Q: What does rev-vdW-DF2 give for RhCl adsorbed on the Rh(211) surface?
A: The shortest bond from adsorbate Rh to surface Rh is 2.54 Å, the shortest bond from adsorbate Cl to surface Rh is 2.45 Å and the Rh-Cl bond length within the adsorbate is 2.42 Å.